{"compound": "Zr6ZnN", "space_group": "P-1", "system": "Nb substituting for Zr (13-fold site), 1 in 18", "method": "DFT-PBEsol", "density of states N(E) averaged over approximately EF ± 0.4 eV [states/eV per atom]": 0.876}
{"compound": "(001) NaVF₄ surface", "space_group": "P2₁/c", "system": "d_slab = 11.0 Å", "method": "hybrid DFT (HSE06)", "maximum atom-resolved spin moment [Bohr magnetons]": 1.613}
{"compound": "hexagonal Mn₃Ge", "space_group": "P6₃/mmc", "system": "point defect Ir_Ge, 1/6 substitution", "method": "DFT (r2SCAN)", "lattice parameter a [Å]": 5.409, "unit cell dimension c [Å]": 4.385, "average distance from the dopant site to its 12 nearest neighbors [Å]": 2.713, "relative change in volume per atom [%]": -1.191}
{"compound": "(11-20) ScCuOS surface", "space_group": "R-3m", "system": "d_slab = 3.6 Å", "method": "hybrid DFT (HSE06)", "surface energy σ [J/m²]": 0.69}
{"compound": "Ti2GaC MAX phase", "space_group": "P63/mmc", "system": "Si substituting for Ga, 1 in 8", "method": "hybrid DFT (HSE06)", "energy of substitution [eV]": -0.17}
{"compound": "(001) BiSO₃F surface", "space_group": "P2₁/m", "system": "d_slab = 12.9 Å", "method": "DFT-PBEsol", "IP [eV]": 6.32}
{"compound": "HgZn2S2Se", "space_group": "P3m1", "method": "hybrid DFT (HSE06)", "lattice parameter a [Å]": 4.012, "unit cell dimension c [Å]": 9.883, "calculated density [g cm⁻³]": 5.720, "average nearest-neighbor distance ⟨dNN⟩ [Å]": 2.416, "shortest interatomic distance d_min [Å]": 2.333}
{"compound": "Hf₃Ta₂NbC₆", "space_group": "P-1", "system": "neutral point defect Oᵢ, periodic cell with 24 atoms", "method": "DFT (r2SCAN)", "density of states N(E) averaged over approximately EF ± 0.4 eV [states/eV per atom]": 0.246}
{"compound": "Hf5C4N", "space_group": "Immm", "method": "PET-OMat-S (machine-learned potential)", "remark": "without LO-TO splitting", "highest optical phonon frequency at Γ [cm^-1]": 632}
{"compound": "(001) ZrAg₄ surface", "space_group": "Immm", "system": "d_slab = 14.5 Å", "method": "SCAN+rVV10", "remark": "doubtful: it includes the strain energy of another functional's geometry", "surface energy σ [J/m²]": 1.19}
{"compound": "(001) V₂Rh₃ surface", "space_group": "Immm", "system": "d_slab = 20.6 Å", "method": "DFT (r2SCAN)", "surface energy σ [J/m²]": 2.24}
{"compound": "RbLiZnO₂", "space_group": "C2/m", "system": "point defect In_Zn, 1/6 substitution", "method": "DFT-PBEsol", "energy of substitution [eV]": 1.41}
{"compound": "Cs2RbScF6", "space_group": "Fm-3m", "system": "(110) surface, 9.9 Å film", "method": "HISS+SOC", "electron affinity χ [eV]": 1.42}
{"compound": "MgV₂O₂F₈", "space_group": "C2/m", "system": "isolated sheet, layer number N = 1", "method": "DFT (LDA)", "theoretical direct gap Eg,dir [eV]": 3.379}
{"compound": "(110) Ru₃ZnSi₂ surface", "space_group": "P4/mmm", "system": "d_slab = 8.2 Å", "method": "MS-PBEl", "WF [eV]": 4.63}
{"compound": "ZnSiPAs", "space_group": "I2₁2₁2₁", "system": "point defect Bi_P, 1/8 substitution", "method": "hybrid DFT (HSE06)", "remark": "doubtful: it includes the strain energy of another functional's geometry", "energy of substitution [eV]": 1.69}
{"compound": "ScNi2Si", "space_group": "P63/mmc", "system": "neutral Sc vacancy, 32-atom cell", "method": "DFT-PBEsol", "density of states N(E) averaged over approximately EF ± 0.4 eV [states/eV per atom]": 0.562}
{"compound": "(110) Ti₂CoZn surface", "space_group": "P4/mmm", "system": "d_slab = 6.3 Å", "method": "DFT (r2SCAN)", "surface energy σ [J/m²]": 1.74}
{"compound": "InAlAs₂", "space_group": "Amm2", "system": "point defect Sn_In (8-fold site), 1/12 substitution", "method": "DFT (r2SCAN)", "lattice parameter a [Å]": 16.10, "b-axis lattice constant [Å]": 5.308, "unit cell dimension c [Å]": 5.974, "average distance from the dopant site to its 8 nearest neighbors [Å]": 3.073, "relative change in volume per atom [%]": 0.246}
{"compound": "MnSnS₄", "space_group": "P2/m", "system": "isolated sheet, 3 layers thick", "method": "hybrid DFT (HSE06)", "remark": "doubtful", "electron affinity χ [eV]": 5.93}
{"compound": "Al3Ga3P5As", "space_group": "P1", "method": "DFT-PBEsol", "static k value": 11.9}
{"compound": "TaRhNi4", "space_group": "F-43m", "system": "neutral Ta-on-Ni antisite, 24-atom cell, from the pure elements", "method": "BLYP", "remark": "doubtful: it includes the strain energy of another functional's geometry", "defect formation energy [eV]": 1.14}
{"compound": "Zr₂TaSe₅Te", "space_group": "P1", "system": "neutral point defect Vac_Se (site 4 of 5), periodic cell with 36 atoms", "method": "rev-vdW-DF2", "density of states N(E) averaged over approximately EF ± 0.4 eV [states/eV per atom]": 0.391}
{"compound": "MnFe₂Ni", "space_group": "I4/mmm", "system": "neutral point defect Vac_Fe, periodic cell with 36 atoms", "method": "DFT-PBEsol", "remark": "doubtful", "mean outward relaxation of the nearest neighbours around the defect [Å]": -0.019, "largest host-atom relaxation distance [Å]": 0.050}